Calculated properties

- V2Al3 (P4132): GGA-PBEsol average DOS within approximately ±0.4 eV of the Fermi level 0.964 states/eV per atom, arithmetic mean of the Voigt and Reuss shear moduli 59.27 GPa, Young's modulus (Voigt–Reuss–Hill average) 154.6 GPa, elastic tensor component C11 204.2 GPa, elastic tensor component C12 94.84 GPa, elastic tensor component C44 62.55 GPa
- W3Cr (Fm-3m), (110) surface, 8.7 Å film: vdW-DF-cx (remark: doubtful) average DOS within approximately ±0.2 eV of the Fermi level 0.950 states/eV per atom
- Hf2ZrNi (P4/mmm), Co_Ni defect, 1 in 8: HSE average DOS within approximately ±0.4 eV of the Fermi level 0.755 states/eV per atom
- ZrPdSn (P63/mmc): vdW-DF theoretical energy band gap 0.00 eV
- MAX-phase Ti2GaC: HSE average DOS within approximately ±0.4 eV of the Fermi level 0.270 states/eV per atom
- bismuth orthoniobate (BiNbO4) (I41/a), neutral V_Nb defect, 24-atom cell, from the pure elements: r2SCAN+D3(BJ) formation energy E_f 14.41 eV
- PtNi2Cu3 (P3m1), (11-20) surface, 3.9 Å film: MACE-MPA-0 (machine-learned potential) γ_surf 1.79 J m⁻²
- BaZn2Al5 (Immm): PET-MAD-S 1.6 (machine-learned potential) bulk modulus B_0 63 GPa
- VCr2Mn3 (P4/mmm): PET-OMat-S (machine-learned potential) formation energy -0.08 eV/atom
- KO2Cl (Cmcm), Se substituting for Cl, 1 in 8: HSE (remark: doubtful: the result may have an error that comes from the set-up or the analysis) max. atomic spin moment m_s 0.178 μB
- SiO2 (I-42d), Mg substituting for Si, 1 in 16: LDA total spin magnetic moment of the cell 2 μB, max. atomic spin moment m_s 0.331 μB
- L12 Pt3Sn (Pm-3m), Re substituting for Sn, 1 in 8: GGA-PBEsol (remark: doubtful) total spin magnetic moment of the cell 1.925 μB